{"compound": "gas-phase reaction Pt(acac)2 + CH3 → Pt(CH3C(O)CHC(CH2)O)(acac) + CH4", "system": "acac: acetylacetonate", "method": "r²SCAN-D4//ωB97X-D3(BJ)", "remark": "the same calculation in ωB97M-V missed its lab check on activation energies", "Δ‡H at 298 K (doublet PES, referenced to separated reactants) [kJ mol⁻¹]": 20.9}
{"compound": "the aqueous cleavage of the Al-O bond of Al(OH)2(H2O)-OSi(OH)3 (a cluster model of a silicate of Al) by H2O2 (keeping its O-O bond)", "system": "3 further explicit waters, etchant at 1 mol/L, a path on which the metal first binds the new group", "method": "DLPNO-CCSD(T)/CBS//B3LYP-D4 plus ωB97M-V/SMD solvation", "remark": "this method missed its lab check; the change with temperature is unreliable; the metal has fewer neighbors than in many solids, so may react far more easily than its film; the metal may hold too few waters; ωB97M-V's barriers on metals are below measured ones; forms with a further bridge, which can be much lower, were left out", "log10 k (Eyring, per bond, k in s⁻¹, 80 °C, 1 M etchant)": 3.8}
{"compound": "Si(CH2SiH3)(OH)2-NHSiH3 + OH⁻ + N(CH3)4⁺ reaction (aqueous, Si-N cleavage, SiCN cluster model)", "system": "microsolvated by 3 additional H2O, c(preassociated etchant) = 1 mol/L, associative path", "method": "ωB97M-V/SMD//B3LYP-D4", "remark": "this method missed its lab check; the change with temperature is unreliable; ωB97M-V's Si-N barriers are far below those from measured etch rates", "activation free energy at 80 °C (largest rise from the reactants or any earlier minimum) [kJ mol⁻¹]": 69.4, "log10 of the Eyring rate constant per bond (s⁻¹) at 80 °C and 1 M preassociated etchant": 2.6}
{"compound": "N6 Ta5", "space_group": "P63/mcm, #193", "system": "H_i diffusion, slowest diffusion direction, in the (001) plane, tunneling neglected", "method": "PBEsol + harmonic transition-state theory on rescaled r²SCAN geometries and vibrations", "remark": "not checked against measurements; the real crystal is probably full of vacancies, unlike this ideal one; most of the impurity would be trapped at vacancies, so a measured diffusivity would be lower", "log₁₀ D (D in m²/s) at 100 °C": -40.7, "log₁₀ D (D in m²/s) at 400 °C": -25.1, "log₁₀ D (D in m²/s) at 800 °C": -17.9, "diffusion activation energy Q (from the slope of the Arrhenius plot at 400 °C) [eV]": 2.59, "log₁₀ of the diffusivity prefactor in m²/s at 400 °C": -5.7}
{"compound": "HfSiO4", "space_group": "I41/amd", "system": "Pt on Hf's site", "method": "DD-RSH-CAM", "remark": "spin-orbit coupling matters here, and is left out; less sure for a partly filled d or f shell", "ε(2-/3-) − E_v [eV]": 6.45, "E_c − ε(2-/3-) [eV]": 2.44, "ε(3-/4-) − E_v [eV]": 7.27, "E_c − ε(3-/4-) [eV]": 1.63}
{"compound": "non-crystalline Al2O3 with F, in reconstructed form", "system": "one impact of a neutral 50 eV Ar atom, normal incidence, aimed at a point 0.1 Å from the middle of the widest gap between the top atoms, trajectory passing 0.39 Å from Al 1.4 Å below the top and 1.55 Å from O 0.9 Å below the top, slab at 0 K, depth measured down from the host's highest atom, negative above it", "method": "r²SCAN molecular dynamics", "remark": "one trajectory, not a mean; a learned potential made the glass", "rise in potential energy 228 fs into the simulation [eV]": 19.99}
{"compound": "clean Mo(110)", "system": "band of the C-H stretch of CH bonded to two C and Mo (the higher in wavenumber of 2 such; 2 modes per cell) at the reacting site after the step aniline → NHPh* + H* (aniline dissociates at a bond to H), 1.1 nm² per periodic cell", "method": "rev-vdW-DF2", "remark": "not checked against measurements; the product may have lower forms", "surface-normal component of the infrared intensity per cell [km/mol]": 0.4}
{"compound": "O* + NH3* → OH* + NH2* on Al-terminated Ni2Al3(10-11)", "method": "rev-vdW-DF2", "remark": "this method missed its lab check", "transition-state energy relative to the separately adsorbed reactants [eV]": 0.40}
{"compound": "Al(CH3)Cl2(a) → AlCl2(a) + CH3(a), RuAl(110), Al/Ru termination", "method": "optB88-vdW//rev-vdW-DF2", "remark": "the same calculation in rev-vdW-DF2 missed its lab check", "forward activation barrier from the adsorbed reactant [eV]": 0.36, "apparent activation energy relative to the gas-phase reactant [eV]": -1.75}
{"compound": "palladium monosilicide", "space_group": "Pnma, #62", "system": "free-standing (001) slab, 0.61 nm thick,, 8 atomic planes, both surfaces ending in Si 0.73 Å above the adjacent Pd plane as cut, current in the [010] direction at 300 K, from atomic-sphere projections", "method": "r2SCAN meta-GGA", "fraction of the ballistic conductance carried by layer 1 from the top (Si) [%]": 12.4, "fraction of the ballistic conductance carried by layer 2 from the top (Pd) [%]": 17.2, "fraction of the ballistic conductance carried by layer 3 from the top (Pd) [%]": 15.5, "fraction of the ballistic conductance carried by layer 4 from the top (Si) [%]": 4.8}
{"compound": "bare, unpassivated (001) surface of the C54 polymorph of TiSi2", "system": "N atom (bonded to 2 C and Si) of intact adsorbed SiH3(NiPr2), areal coverage of 0.64 per square nanometer", "method": "r²SCAN+rVV10", "remark": "the thin slab distorts; the surface is metastable, as it has a lower form; a bond of the surface opens", "minimum bond distance r_min(N–C) [Å]": 1.46, "longest N–C bond length [Å]": 1.48, "length of the N–Si bond [Å]": 1.74, "height h above the top non-H atom of the adsorbate-free slab [Å]": 3.2}
{"compound": "bare θ-TaN(0001), ending in Ta", "system": "O atom (bonded to 3 Ta of the surface) of reacted HCOOH (split into CH2O (on Ta) and O (on Ta)), areal coverage of 1.12 per square nanometer", "method": "r²SCAN+rVV10", "remark": "the surface is metastable, as it has a lower form; other products may be lower", "shortest O–Ta bond length to the surface [Å]": 2.00, "largest O(adsorbate)–Ta(surface) bond distance [Å]": 2.14, "height h above the top non-H atom of the adsorbate-free slab [Å]": 1.2}
{"compound": "Ba-doped Sr4Ti3O10 (Ruddlesden-Popper phase, 4 Sr replaced per 2 formula units)", "system": "lowest arrangement found, stress-free, space group Fmm2, the ideal Ruddlesden-Popper cell's axes a ≤ b", "method": "DFT (PBEsol)", "remark": "not checked against measurements; functionals disagree on whether it's polar; the cell is polar, so this may be a frozen ferroelectric's response; includes local shifts around the defects", "ionic polarisation using formal charges [μC/cm2]": 8.3}
{"compound": "F_O in a-InGaZnO4 (cooling rate 270 K/ps)", "method": "DD-PBE0", "remark": "a learned potential made the glass; not checked against measurements; a lower hop is often missed; one hop doesn't show how mobile it is", "σ(E_a) over sites, lowest single hop of F, q = +1 [eV]": 0.59}
{"compound": "V_Si near the nitrided SiO2/4H-SiC interface on the polar faces", "system": "6.4 Å into the 4H-SiC from interface 2, the C face, (000-1), of 4H-SiC against nitrided SiO2, at a site bonded to 4 C", "method": "TASK", "remark": "one site in one model; the defect moves or rebonds away from this site; the same calculation in HSE06 missed its lab check", "effective correlation energy U_eff at charge state +1 [eV]": 0.82, "effective correlation energy U_eff at charge state 0 [eV]": -0.95, "effective correlation energy U_eff at charge state -1 [eV]": 0.99}
{"compound": "reaction Ti(CH3)Cl3* → Ti(CH2)Cl3* + H* on Al-terminated γ-TiAl(110) precovered with 3.7 CH3CH(CH2)CH3 per nm²", "system": "slab cell with a surface area of 1.37 nm²", "method": "harmonic transition-state theory on optB88-vdW//rev-vdW-DF2", "remark": "the same calculation in rev-vdW-DF2 missed its lab check on clean surfaces' barriers; the barrier may be too high, as the path starts above the reactants' lowest state; the surface itself rearranges; the layer rearranges into a higher form than its reference, and a lower one may exist; may include a further rebuilding of the surface; any barrier to entering the layer is left out; may be too fast, as any rise to the separated fragments isn't counted", "log10(reaction probability per collision from the gas) at 300 °C, site blocking by the layer ignored": -5.6}
{"compound": "beta-gallium oxide", "system": "Li_Ga defect, charge -1, spin 1/2, on the Ga site with 4 O at a mean 1.84 Å, about Cs symmetry, nucleus: Ga with 6 O at 1.93 to 2.12 Å, 4.7 Å from the atom with the most spin, mean of 2 alike", "method": "HSE06 hybrid DFT", "remark": "the isotropic part lacks core polarization", "isotropic hyperfine parameter a(⁶⁹Ga) [MHz]": -3.01, "⁶⁹Ga anisotropic hyperfine parameter b (A∥ = a + 2b) [MHz]": 0.33}
{"compound": "diffusion of the interstitial N along the coincidence interface of RuAl(110) with Ti-terminated TiN(111)", "system": "matched at 13:21 surface cells, rotated by 11.3°, TiN strained by 1.7% and -1.2%", "method": "r2SCAN meta-GGA", "remark": "this method missed its lab check; an idealized interface", "ΔE_m ([001]) [eV]": 2.31, "ΔE_m ([1-10]) [eV]": 2.31, "migration barrier along the easiest direction, referenced to bulk [eV]": 0.34, "migration barrier in the easiest direction minus the bulk's, plus the segregation energy [eV]": -1.96}
{"compound": "gallium zinc oxide (amorphous, 2 Ga per 1 Zn)", "system": "Ga atom (neighbours O at 1.81, 1.86 and 1.86 Å; H at 1.69 Å; nearest metal Ga at 3.01 Å; 1.69 Å from the defect) at an O vacancy holding one H (charge +1; as H on metal; the missing O was bonded to 3 Ga; nearest metals Ga at 1.8 Å, Ga at 1.9 Å, Ga at 2.8 Å, Ga at 3.5 Å and Ga at 3.7 Å)", "method": "r²SCAN ΔSCF", "remark": "not checked against measurements; a learned potential made the glass; includes a lasting rearrangement of the glass; without the cell's charged background, about 0.2 eV higher per unit of positive charge", "E_B(Ga 2p) − ⟨E_B(Ga 2p, defect-free film)⟩ [eV]": 0.63}
{"compound": "zinc-blende boron phosphide", "system": "Co_i defect, q = +1, 2 unpaired spins, without phonon-carrier scattering", "method": "PBEsol (partly with r²SCAN force constants) + T-matrix and Boltzmann transport", "remark": "the same calculation in r2SCAN missed its lab check on dopants that give free carriers; leaves out scattering by the defect's spin or reorientation; from a small supercell, whose images affect the defect strongly", "critical defect density n_c for a 10% loss of lattice thermal conductivity (LTC) at 300 K [per cm³]": 1.8e+18, "critical defect density n_c for a 50% loss of lattice thermal conductivity (LTC) at 300 K [per cm³]": 4e+19}
{"compound": "atomic Pt on a single HfS2 sheet (1T polytype, isolated adatom)", "method": "HSE06+D3(BJ)//r²SCAN+rVV10", "remark": "the same calculation in r2SCAN+rVV10 missed its lab check on metal adatoms", "adatom adsorption energy, E_ads = E(slab+atom) − E(slab) − E(atom) [eV]": -4.475}
{"compound": "zincite (zinc oxide)", "system": "H_i–Sn_Zn pair, M_tot = 1 μ_B at q = +2, M_tot = 0 μ_B at q = +1", "method": "HSE06 hybrid DFT", "remark": "one charge is never the lowest (negative U); the pair isn't bound at some charges; such barriers missed their lab check, and real ones can be far lower", "classical electron capture barrier at charge +2 from the configuration coordinate diagram [eV]": 0.21, "Marcus-theory energy barrier to electron capture, initial charge +2 [eV]": 0.17, "classical h⁺ capture barrier (CCD curve crossing, q_initial = +1) [eV]": 0.00, "E_b (Marcus), hole capture, q = +1 [eV]": 0.00}
{"compound": "reaction Pt(CH3)3Cp(g) + (CH3)3CNH2(g) → Pt(s) + CH3C(CH2)NH2(g) + 9/2 C2H4(g)", "method": "ωB97M(2) with measured sublimation enthalpies", "remark": "the same calculation in ωB97M-V missed its lab check", "change in enthalpy on reaction, ΔH, at 298 K [eV]": 1.82}
{"compound": "α-In2Se3-like In2S3 homobilayer in AbBcA BaCcB registry (bottom layer tetrahedral side down, top layer tetrahedral side up)", "system": "anion sites in capitals, lowest plane first, at a biaxial strain of +4%", "method": "DFT-LDA", "remark": "not checked against measurements", "vdW gap d_vdW (atomic plane to atomic plane) [Å]": 2.646, "potential step ΔV (upper minus lower vacuum) [mV]": -4.7, "interlayer shear mode of rigid layers [cm-1]": 19.2, "layer-breathing mode (LBM) frequency for rigid layers [cm-1]": 29.0, "⟨φ⟩_top − ⟨φ⟩_bottom (layer averages of the electrostatic potential at the atoms) [mV]": -3.1}
{"compound": "Sr-substituted polar orthorhombic HfO2 with Sr on 3.12% of cation sites, having compensating vacancies on 1.56% and uncompensated vacancies on 1.56% of its O sites", "system": "σ = 0, Hf31SrO62 SQS (one configuration), monodomain, direction 1 = longest axis, direction 3 = +P defined from the fluorite structure", "method": "r²SCAN+rVV10", "remark": "not checked against measurements", "piezoelectric modulus e33 [C/m²]": -1.46, "piezoelectric modulus e31 [C/m²]": -1.35, "piezoelectric modulus e32 [C/m²]": -1.45, "piezoelectric modulus e15 [C/m²]": -0.20, "piezoelectric modulus e24 [C/m²]": 0.59}
{"compound": "magnesium oxide", "space_group": "Fm-3m, #225", "system": "Na_Mg–B_Mg pair, charge -1, Cs symmetry, local vibrational mode: the highest of 3", "method": "r2SCAN meta-GGA", "remark": "its lab check passed, but had no case like this", "¹¹B→¹⁰B isotope shift of the harmonic frequency for the defect's B atom [cm-1]": 24.8}
{"compound": "tBuOH adsorbed on bare monoclinic ZrO2(-111)", "system": "molecular adsorption, coverage 0.75 nm⁻²", "method": "r²SCAN+rVV10", "remark": "at best metastable, as a reacted form is lower in r2SCAN+rVV10", "closest bonding distance of adsorbate O to surface Zr [Å]": 2.24, "H-bond distance (shortest), adsorbate O-H donor, H···O acceptor [Å]": 1.54, "largest Δd(O-H) on adsorption [Å]": 0.070, "largest Δd(C-O) on adsorption [Å]": 0.015}
{"compound": "Ru(CO)4 adsorbed on the Ru(0001) surface precovered with 5.0 × 10^14 O atoms/cm²", "system": "slab cell with a surface area of 1.59 nm²", "method": "r²SCAN+rVV10//rev-vdW-DF2", "remark": "the same calculation in rev-vdW-DF2 missed its lab check on clean surfaces; a ligand is bound by another atom than usual", "ΔE_ads (negative for stable adsorption) [eV]": -4.02}
{"compound": "α-cristobalite SiO2(101) with a single-silanol density of 4.9 nm⁻²", "system": "band of the O-H stretch of weakly hydrogen-bonded OH bonded to Si (the lower in wavenumber of 2 such; one mode per cell) at the reacting site before the step O-SiMe3* + MoO2Cl2 → O-MoO2Cl* + SiMe3Cl (earlier: SiMe3(NMe2) binds at O-H and loses NMe2 as HNMe2), 1.6 nm² per periodic cell", "method": "r²SCAN+rVV10", "remark": "such values missed their lab check in r2SCAN+rVV10", "ω_harm [cm-1]": 3696, "harmonic freq. (deuterated, H → D) [cm-1]": 2692}
{"compound": "vanadium in place of an ruthenium atom in amorphous Ru37Ta37N26", "system": "averaged over sites", "method": "RPBE on r²SCAN geometries", "remark": "not checked against measurements; a learned potential made the glass; only 1 site gave a value; sites were chosen for an easy hop of the host's atom", "energy gained on bringing a Ru vacancy from far away to a neighbouring site [eV]": 0.46, "vacancy-mechanism activation energy referenced to Ru self-diffusion, ΔE_m − E_b with E_b positive for attraction [eV]": -0.96}
{"compound": "bare InP(110)", "system": "band of the symmetric C-H stretch of CH3 bonded to Si (3 modes per cell) at the reacting site after the step SiMe3(NMe2) → SiMe3* + NMe2*, 1.5 nm² cell", "method": "rev-vdW-DF2", "remark": "the product may have lower forms", "average interatomic distance in the bonds that stretch [Å]": 1.104}
{"compound": "interstitial O near the interface of Al2O3 on cation-terminated In0.5Ga0.5As(001)", "system": "0.7 Å into the In0.5Ga0.5As from interface 2, the lower cation-terminated (001) face of In0.5Ga0.5As against Al2O3, bonded to 1 As + 1 In at charge +2, bonded to 1 Al + 1 Ga + 1 In at charge -2", "method": "HISS", "remark": "one site in one model; one charge is only metastable; the same calculation in HSE06 missed its lab check", "thermodynamic charge transition level ε(+2/+1) referenced to the In0.5Ga0.5As valence band maximum [eV]": -0.52, "thermodynamic charge transition level ε(+1/0) referenced to the In0.5Ga0.5As valence band maximum [eV]": -0.48}